[r2SCAN+rVV10] orthorhombic (Pca2_1) Hf0.5Zr0.5O2(001) ferroelectric capacitor with Hf(0001) electrodes at zero bias, cation-ordered monodomain film of 8 cation layers, hcp Hf electrodes strained to the film lattice, sharp interfaces, P relative to cubic fluorite (remark: the same calculation in HSE06 missed its lab check; the electrode is strained by up to 5.1%): n-type Schottky barrier with polarisation pointing away from the interface = 0.98 eV, electron barrier Φ_e at the interface with positive bound polarization charge = 1.36 eV, Schottky barrier for holes Φ_Bp (P away from the contact) = 3.64 eV, p-type SBH (polarization into the interface) = 3.26 eV
[r2SCAN+rVV10] hydroxylated α-cristobalite SiO2(101) with 4.9 single silanols per nm², reaction O-H* + SiMe3(OMe) → O-SiMe2(OMe)* + CH4 (first ligand exchange), cell cross-section 1.63 nm² parallel to the surface: net Bader charge of the reacting O atom at the saddle point = -1.57 e, net Bader charge of the reacting H atom at the saddle point = 0.45 e, net Bader charge of the reacting Si atom at the saddle point = 3.06 e, net Bader charge of the reacting C atom at the saddle point = -0.65 e